First-principles data

## Ti₅SnN₂ in Cmmm
DFT (r2SCAN) results
enthalpy of formation: -1.17 eV atom⁻¹

## HgCdTe₂(001) [P4̄m2] [zincblende (100)]/hafnium oxide (111̄) [P2₁/c]
r2SCAN+rVV10 with HSE06 band edges results
valence band offset Ev(HgCdTe₂) − Ev(HfO₂): 2.89 eV
conduction band offset Ec(HgCdTe₂) − Ec(HfO₂): -2.34 eV